Calculated properties

formula, space group, system, theory, result, lab value
Au2Ag7Sn3, "Amm2, orthorhombic", "Al incorporated on the Sn sublattice (next to 6 Ag and 6 Sn), site fraction 1/9", r2SCAN, "unit cell dimension a 9.585 Å; b-axis lattice constant 3.038 Å; length of lattice vector c 15.82 Å; ⟨d_NN⟩ (dopant site, 12-fold coordination) 3.001 Å; relative change in volume per atom -1.577 %", -
Fe2Co3Pt2, "C2/m, monoclinic", -, PBEsol, unit cell dimension a 8.139 Å; b-axis lattice constant 3.653 Å; length of lattice vector c 5.797 Å; theoretical density 13.23 g/cc; avg. NN distance r_NN 2.507 Å; β (conventional cell) 98.83 °, -
Mg15Si, "P-6m2, hexagonal", -, r2SCAN, unit cell dimension a 6.280 Å; length of lattice vector c 10.20 Å, -
Ti3Mn8Al, "P3m1, trigonal", -, r2SCAN, unit cell dimension a 4.678 Å; length of lattice vector c 7.724 Å, -
anti-ThCr2Si2-type Gd2BiO2, -, "Ta incorporated on the Gd sublattice, doped with 25% tantalum", PBEsol, "unit cell dimension a 3.838 Å; length of lattice vector c 12.37 Å; ⟨d_NN⟩ (dopant site, 4-fold coordination) 2.015 Å; relative change in volume per atom -9.889 %", -
Zr2SnSiTe2, "P-4m2, tetragonal", "Ta incorporated on the Zr sublattice, site fraction 1/8", r2SCAN, "unit cell dimension a 3.916 Å; length of lattice vector c 8.840 Å; ⟨d_NN⟩ (dopant site, 9-fold coordination) 2.967 Å; relative change in volume per atom -1.042 %", -
Yb2SnGe2, P4/mbm, "Si substituting for Ge, 1 in 12", r2SCAN, unit cell dimension a 7.335 Å; length of lattice vector c 4.281 Å; average nearest-neighbor distance at the doped site 2.429 Å; relative change in volume per atom -0.461 %, -
CsScTl2Cl6, "R3, rhombohedral", "Rb incorporated on the Cs sublattice, site fraction 1/4", PBEsol, "unit cell dimension a 7.667 Å; length of lattice vector c 19.55 Å; ⟨d_NN⟩ (dopant site, 6-fold coordination) 3.290 Å; relative change in volume per atom -1.127 %", -
Sr4TaTi3O12, "Im-3m, cubic", -, r2SCAN, unit cell dimension a 7.887 Å, -
LiZrPdAl, "F-43m, cubic", "Mg incorporated on the Li sublattice, site fraction 1/8", r2SCAN, "unit cell dimension a 6.366 Å; ⟨d_NN⟩ (dopant site, 8-fold coordination) 2.803 Å; relative change in volume per atom 1.278 %", -
HfZrNb2S8, C2/m, "P substituting for S (site 1 of 4), 1 in 16", r2SCAN+D3(BJ), "unit cell dimension a 24.11 Å; b-axis lattice constant 3.521 Å; length of lattice vector c 6.100 Å; ⟨d_NN⟩ (dopant site, 3-fold coordination) 2.468 Å; relative change in volume per atom -0.129 %", -
SrTe, "P6_3/mmc, hexagonal", -, HSE06, unit cell dimension a 4.655 Å; length of lattice vector c 8.099 Å; theoretical density 4.703 g/cc; avg. NN distance r_NN 3.365 Å; shortest nearest-neighbor distance 3.365 Å, "SrTe (rock-salt, Fm-3m): density 4.83 g/cm³"
CuO, "P4_2/mmc, tetragonal", -, r2SCAN, unit cell dimension a 2.895 Å; length of lattice vector c 5.122 Å, -
YRu2Ge2, "I4/mmm, tetragonal", -, r2SCAN, unit cell dimension a 4.242 Å; length of lattice vector c 9.803 Å; theoretical density 8.213 g/cc; avg. NN distance r_NN 2.584 Å; shortest nearest-neighbor distance 2.419 Å, "a = 4.225, c = 9.837 Å (CeAl2Ga2 type)"
LiBr, "P4_2/mnm, tetragonal", "Te incorporated on the Br sublattice, site fraction 1/16", r2SCAN, "unit cell dimension a 7.024 Å; length of lattice vector c 4.260 Å; ⟨d_NN⟩ (dopant site, 4-fold coordination) 2.780 Å; relative change in volume per atom 1.687 %", -
ilmenite LiNbO3, -, "Ga incorporated on the Li sublattice, site fraction 1/8", HSE06, "unit cell dimension a 5.246 Å; length of lattice vector c 14.66 Å; ⟨d_NN⟩ (dopant site, 6-fold coordination) 2.402 Å; relative change in volume per atom 4.520 %", -
MgSe2, "R-3m, rhombohedral", -, r2SCAN, unit cell dimension a 4.168 Å; length of lattice vector c 14.78 Å, -
Ga4N2PAs, "Pm, monoclinic", "Zn incorporated on the Ga sublattice (site 1 of 4), site fraction 1/16", r2SCAN, unit cell dimension a 5.964 Å; b-axis lattice constant 3.512 Å; length of lattice vector c 6.103 Å; average nearest-neighbor distance at the doped site 1.971 Å; relative change in volume per atom -0.970 %, -
Ca2Rh3Al, "R-3m, rhombohedral", "Zn incorporated on the Al sublattice, site fraction 1/4", r2SCAN, "unit cell dimension a 5.522 Å; length of lattice vector c 12.08 Å; ⟨d_NN⟩ (dopant site, 6-fold coordination) 2.603 Å; relative change in volume per atom -0.161 %", -
ZrPdAg, "P6_3/mmc, hexagonal", -, r2SCAN, unit cell dimension a 4.748 Å; length of lattice vector c 5.556 Å, -
V3CrMn, "C2/c, monoclinic", -, r2SCAN, unit cell dimension a 4.095 Å; b-axis lattice constant 14.54 Å; length of lattice vector c 4.070 Å, -
Mg14CuBi, "P-6m2, hexagonal", "Mn incorporated on the Mg sublattice (next to 12 Mg), site fraction 1/28", r2SCAN, "unit cell dimension a 6.281 Å; length of lattice vector c 10.14 Å; ⟨d_NN⟩ (dopant site, 12-fold coordination) 3.083 Å; relative change in volume per atom -1.346 %", -
Sr2Mg4SnGe3, "P-4m2, tetragonal", -, r2SCAN, unit cell dimension a 4.606 Å; length of lattice vector c 11.50 Å, -
C15 Laves phase TaV2, -, "Zr incorporated on the Ta sublattice, site fraction 1/8", r2SCAN, "unit cell dimension a 7.137 Å; ⟨d_NN⟩ (dopant site, 16-fold coordination) 3.029 Å; relative change in volume per atom 1.180 %", -